Relaxed structures from a DFT study of Cd on Zr's site in ZrN (Fm-3m)

They can include metastable forms and reference structures, such as a clean host or a free molecule. Learned potentials proposed many of the starting structures, and made any amorphous part.

A periodic cell (CdN64Zr63), relaxed in PBEsol:
128
Lattice="0 9.1045 9.1045 9.1045 0 9.1045 9.1045 9.1045 0" pbc="T T T"
N 2.276 2.28 2.278
Zr 4.551 2.296 2.256
N 4.55 4.553 2.272
Zr 6.847 4.556 2.294
N 6.824 6.828 2.278
Zr 6.844 9.106 2.295
Zr 11.36 9.106 2.296
N 9.103 9.106 2.351
Zr 6.808 6.85 4.55
N 9.103 6.838 4.547
Zr 11.397 6.85 4.55
N 6.834 9.106 4.545
N 11.371 9.106 4.545
N 9.103 11.374 4.547
Zr 2.292 2.257 4.55
N 4.55 2.274 4.552
Zr 6.809 2.258 4.553
N 2.271 4.554 4.552
Zr 4.549 4.554 4.552
N 6.83 4.554 4.552
Zr 9.104 4.553 4.552
N 4.55 6.833 4.552
Zr 9.104 9.106 4.604
Zr 13.653 9.106 4.552
Zr 4.552 2.296 6.848
N 6.824 2.28 6.826
Zr 9.101 2.298 6.846
N 9.102 4.547 6.835
Zr 2.254 4.555 6.81
N 4.55 4.554 6.831
Zr 6.846 4.553 6.809
Zr 11.358 4.553 6.81
N 2.276 6.828 6.826
Zr 4.551 6.812 6.848
N 6.82 6.824 6.822
Zr 9.101 6.809 6.845
N 11.385 6.824 6.822
Zr 13.657 6.812 6.848
N 4.544 9.106 6.836
Zr 6.843 9.106 6.808
N 9.102 9.106 6.849
Zr 11.361 9.106 6.807
N 13.659 9.106 6.836
Zr 4.551 11.4 6.848
N 6.82 11.389 6.822
Zr 9.101 11.403 6.845
N 11.385 11.388 6.822
N 9.102 13.665 6.836
Zr 9.101 15.914 6.846
N 9.102 2.352 9.104
N 6.834 4.549 9.104
N 11.37 4.548 9.104
Zr 9.104 4.605 9.103
Zr 13.653 4.554 9.104
Zr 2.294 6.848 9.105
N 4.543 6.837 9.104
Zr 6.805 6.847 9.104
Zr 11.398 6.846 9.105
N 13.661 6.838 9.104
Zr 15.911 6.848 9.105
N 9.101 6.851 9.104
N 2.347 9.106 9.104
Zr 4.6 9.106 9.103
N 6.847 9.106 9.104
Zr 9.104 9.106 9.104
N 11.358 9.106 9.104
Zr 13.601 9.106 9.103
N 15.855 9.106 9.104
Cd 18.205 9.105 9.105
Zr 2.295 11.364 9.105
N 4.543 11.375 9.104
Zr 6.805 11.364 9.104
N 9.102 11.362 9.104
Zr 11.398 11.365 9.104
N 13.661 11.374 9.104
Zr 15.91 11.364 9.104
Zr 9.104 13.606 9.103
N 6.835 13.663 9.104
N 11.37 13.663 9.104
Zr 13.653 13.658 9.104
N 9.102 15.859 9.104
Zr 9.101 2.298 11.362
N 9.102 4.547 11.373
Zr 6.846 4.552 11.398
Zr 11.358 4.553 11.397
Zr 4.55 6.812 11.36
N 6.82 6.824 11.386
Zr 9.101 6.81 11.363
N 11.385 6.824 11.386
Zr 13.657 6.811 11.36
N 4.545 9.106 11.372
Zr 6.843 9.106 11.4
N 9.102 9.106 11.359
Zr 11.361 9.106 11.402
N 13.659 9.106 11.372
N 6.82 11.388 11.386
Zr 9.101 11.402 11.363
N 11.385 11.388 11.386
Zr 13.657 11.401 11.36
N 15.929 11.384 11.382
N 9.103 13.664 11.372
Zr 11.359 13.659 11.397
N 13.655 13.659 11.377
Zr 9.101 15.914 11.362
N 11.381 15.932 11.382
Zr 9.104 9.106 13.605
Zr 9.103 4.554 13.657
Zr 6.808 6.85 13.657
N 9.102 6.838 13.662
Zr 11.397 6.85 13.657
N 6.834 9.106 13.663
N 11.371 9.106 13.663
Zr 13.653 9.106 13.657
N 9.102 11.374 13.661
Zr 11.396 11.362 13.657
N 13.655 11.379 13.656
Zr 15.913 11.362 13.655
N 11.375 13.658 13.656
Zr 13.654 13.659 13.656
N 15.934 13.658 13.656
N 13.655 15.938 13.656
Zr 6.844 9.106 15.912
N 9.103 9.106 15.858
Zr 11.36 9.106 15.911
N 11.381 11.384 15.93
N 13.655 13.658 15.935
Zr 15.951 13.66 15.914
N 15.929 15.932 15.931
